formula & symmetry & system & theory & remark & formation energy [eV] \\
\hline
Cd1 Te6 Zn5 & P1 & neutral Va$_{Te}$ defect (site 1 of 6), supercell size: 24 atoms, reference: pure elements & PET-MAD-S 1.6+D3(BJ) (machine-learned potential) & - & 3.59 \\
SiO2 & P213 & neutral Si vacancy (site 1 of 2), 24-atom cell, Si-rich & r2SCAN & - & 16.86 \\
tau-Zr$_{2}$Co$_{21}$B$_{6}$ & - & neutral B$_{i}$ defect, supercell size: 29 atoms, reference: pure elements & PET-OMat-S (machine-learned potential) & - & -0.20 \\
HfFeGe & P31m & neutral Ge vacancy (next to 3 Fe and 6 Hf), 27-atom cell, from the pure elements & PBEsol & doubtful & 3.56 \\
Ge1 Si2 & P3m1 & neutral Va$_{Si}$ defect (site 1 of 8), 48-site supercell, μ_Ge at the Ge-rich limit & PET-MAD-S 1.6 (machine-learned potential) & - & 2.92 \\
ordered Sn$_{1.5}$Ge$_{1.5}$N$_{4}$ & Pm & neutral Va$_{Ge}$ defect (site 2 of 3), supercell size: 28 atoms, reference: pure elements & SCAN & doubtful: it includes the strain energy of another functional's geometry & 7.67 \\
Al4 C5 Hf1 Zr1 & R3m & neutral Va$_{Al}$ defect (site 2 of 4), supercell size: 33 atoms, reference: pure elements & PBEsol & - & 5.85 \\
Bi1 Ge1 Sb1 Te4 & - & neutral Va$_{Te}$ defect (next to 3 Bi and 3 Ge) in a sheet, supercell size: 28 atoms, reference: pure elements & LDA & - & 1.61 \\
ordered GaTe$_{0.25}$Se$_{0.75}$ & P3m1 & neutral Va$_{Ga}$ defect (site 4 of 4), supercell size: 32 atoms, reference: pure elements & PET-OMat-S (machine-learned potential) & doubtful: it includes the strain energy of another functional's geometry & 1.98 \\
ordered Hf$_{0.25}$Zr$_{0.75}$O$_{2}$ & Pmm2 & neutral Va$_{O}$ defect (site 2 of 6), supercell size: 24 atoms, reference: pure elements & SevenNet-0 (machine-learned potential) & - & 6.05 \\
ordered Si$_{0.25}$Ge$_{0.75}$S$_{2}$ & C2 & neutral Va$_{S}$ defect (site 3 of 4), supercell size: 24 atoms, reference: pure elements & PBE & - & 1.57 \\
CaAgP & P-62m & neutral P vacancy (next to 6 Ag and 3 Ca), 27-atom cell, from the pure elements & SevenNet-0 (machine-learned potential) & - & 1.23 \\
CuPt-type In$_{0.5}$Ga$_{0.5}$As & - & neutral Ga$_{As}$ defect (next to 1 Ga and 3 In), supercell size: 28 atoms, reference: pure elements & PBEsol & - & 1.84 \\
C1 Hf1 N2 Ti2 & I4/mmm & neutral Ti$_{Hf}$ defect, supercell size: 30 atoms, reference: pure elements & PET-OMat-S (machine-learned potential) & - & 0.00 \\
spinel tin nitride & - & neutral N$_{i}$ defect, 28-site supercell, μ_Sn at the Sn-rich limit & MACE-MPA-0 (machine-learned potential) & - & 2.85 \\
α-lead(II) oxide & P4/nmm & neutral Va$_{O}$ defect, -1.5% biaxial (001) strain, 32-atom supercell, O-rich conditions & LDA & - & 3.69 \\